First-principles data

At the PET-MAD-S 1.6 (machine-learned potential) level, ZrAuGe2 (P4/mmm, no. 123) shows a lowest zone-center optical phonon frequency (negative if imaginary) of 72.29 cm-1.
According to PBEsol, dipotassium diselenide (Cmce, no. 64) has a lowest zone-center optical phonon frequency (negative if imaginary) of 44.53 cm-1, a mean clamped-ion dielectric constant of 3.907 and a long-wavelength index of refraction (isotropic average) of 1.977.
According to r2SCAN, PbFCl-type lanthanum fluoroselenide (P4/nmm, no. 129) has a lowest zone-center optical phonon frequency (negative if imaginary) of 81.77 cm-1, a mean clamped-ion dielectric constant of 5.846 and a long-wavelength index of refraction (isotropic average) of 2.418.
At the LDA level, Sb2AlNAs2 (P3m1) shows a lowest zone-center optical phonon frequency (negative if imaginary) of 20.68 cm-1.
At the r2SCAN level, Hg3Cd3S5Se (P3m1) shows a lowest zone-center optical phonon frequency (negative if imaginary) of 15.64 cm-1, a lattice thermal conductivity at 300 K, averaged over x, y and z of 1.000 W/(m·K), a phonon thermal conductivity perpendicular to the c-axis at 300 K of 1.296 W/(m·K) and an orientation-averaged phonon thermal conductivity at 300 K for isotopically pure material of 1.021 W/(m·K).
At the PBEsol level, Cu2SiSe3 (Imm2, no. 44) shows a lowest zone-center optical phonon frequency (negative if imaginary) of 51.74 cm-1.
According to HSE03, Ca3AlO (Pm-3m, no. 221) (+0.5% [110] uniaxial strain) has a lowest zone-center optical phonon frequency (negative if imaginary) of 151.3 cm-1.
At the PET-OMat-S (machine-learned potential) level, HfGaAs (P4/nmm, no. 129) shows a lowest zone-center optical phonon frequency (negative if imaginary) of 48.02 cm-1.
At the PET-MAD-S 1.6 (machine-learned potential) level, Ag2HgSnS3Se (Cm, no. 8) (under uniaxial strain of +2% in the [010] direction, other dimensions fixed) shows a lowest zone-center optical phonon frequency (negative if imaginary) of 21.67 cm-1.
At the optB88-vdW level, Rh2GaGe (Fm-3m, no. 225) shows a lowest zone-center optical phonon frequency (negative if imaginary) of 128.2 cm-1.
At the GFN1-xTB (tight binding) level, GaAl3P3N (Pmm2, no. 25) shows a lowest zone-center optical phonon frequency (negative if imaginary) of 85.66 cm-1.
At the r2SCAN level, TaNi5 (Cmmm) shows a lowest zone-center optical phonon frequency (negative if imaginary) of 150.4 cm-1.
According to LDA, Sr2IrH5 (I4mm) (+3.6% uniaxial strain along [001]) has a lowest zone-center optical phonon frequency (negative if imaginary) of 112.5 cm-1.
At the r2SCAN level, In4GaP2Sb3 (R3m) (+2.4% biaxial strain in the (0001) plane, other dimensions held) shows a lowest zone-center optical phonon frequency (negative if imaginary) of 29.52 cm-1.
At the PBEsol level, LaCu2Al (P6_3/mmc, no. 194) shows a lowest zone-center optical phonon frequency (negative if imaginary) of 49.31 cm-1, a phonon contribution to the basal-plane electrical resistivity at 300 K of 40.31 μΩ cm, a ρ_ph(300 K) along c of 144.7 μΩ cm, a λ_e-ph of 0.892 and a mean free path of electrons at 300 K of 3.768 nm.
According to PBEsol, α-divanadium pentoxide has a lowest zone-center optical phonon frequency (negative if imaginary) of 63.07 cm-1.
At the HSE06 level, D0a TiCu3 shows a lowest zone-center optical phonon frequency (negative if imaginary) of 99.50 cm-1.
At the rVV10 level, lanthanum(II) bromide (R3m, no. 160) (ε_biax = +2.4% in the (0001) plane) shows a lowest zone-center optical phonon frequency (negative if imaginary) of 85.76 cm-1.
At the r2SCAN level, Co3PdMn4 (Im-3m) shows a lowest zone-center optical phonon frequency (negative if imaginary) of 146.6 cm-1.
At the LDA level, Y4PSb3 (Cmmm, no. 65) shows a lowest zone-center optical phonon frequency (negative if imaginary) of 75.07 cm-1.
According to PBEsol, ZrScRh10 (C2/m, no. 12) (-1.5% [100] uniaxial strain) has a lowest zone-center optical phonon frequency (negative if imaginary) of 92.68 cm-1.
At the PET-OMat-S (machine-learned potential) level, TaRuCoMg (F-43m, no. 216) shows a lowest zone-center optical phonon frequency (negative if imaginary) of 168.2 cm-1.
According to PBEsol, TiMo3N4 (P-6m2, no. 187) has a lowest zone-center optical phonon frequency (negative if imaginary) of 131.7 cm-1, a phonon contribution to the basal-plane electrical resistivity at 300 K of 26.52 μΩ cm, a ρ_ph(300 K) along c of 123.3 μΩ cm, a λ_e-ph of 0.696 and a mean free path of electrons at 300 K of 2.869 nm.
According to PET-OMat-S (machine-learned potential), CaAuZn3 (I4mm, no. 107) has a lowest zone-center optical phonon frequency (negative if imaginary) of 62.40 cm-1.
According to r2SCAN, Al5As2Sb3 (I-4m2, no. 119) (ε_biax = +2% in the (001) plane) has a lowest zone-center optical phonon frequency (negative if imaginary) of 58.83 cm-1, a lattice thermal conductivity at 300 K, averaged over x, y and z of 37.70 W/(m·K), a phonon thermal conductivity perpendicular to the c-axis at 300 K of 44.50 W/(m·K) and an orientation-averaged phonon thermal conductivity at 300 K for isotopically pure material of 38.92 W/(m·K).
According to rVV10, Sn2P2Te5 (P-3m1, no. 164) has a lowest zone-center optical phonon frequency (negative if imaginary) of -95.68 cm-1.
At the PBEsol level, AlRhF6 (R-3) (+1.5% uniaxial strain along [1-100]) shows a lowest zone-center optical phonon frequency (negative if imaginary) of 151.8 cm-1, a mean clamped-ion dielectric constant of 2.942 and a long-wavelength index of refraction (isotropic average) of 1.715.
According to r2SCAN, TaNb2Mn (Immm, no. 71) (in the HfNb2Mn lattice) has a lowest zone-center optical phonon frequency (negative if imaginary) of 128.5 cm-1.
According to r2SCAN+D3(BJ), Zr3S4Te2 (P3m1) (-2% biaxial strain in the (0001) plane) has a lowest zone-center optical phonon frequency (negative if imaginary) of 21.07 cm-1.
According to HSE06, chalcopyrite silver selenogallate (I-42d, no. 122) (P = 3 GPa) has a lowest zone-center optical phonon frequency (negative if imaginary) of 19.87 cm-1.
According to HSE06+D3, MgSnO2 (I4mm, no. 107) (ε_biax = +0.5% in the (100) plane) has a lowest zone-center optical phonon frequency (negative if imaginary) of 220.3 cm-1.
According to r2SCAN, Nb2Cr3Mo (R-3m) (-0.5% biaxial strain in the (0001) plane) has a lowest zone-center optical phonon frequency (negative if imaginary) of 159.3 cm-1.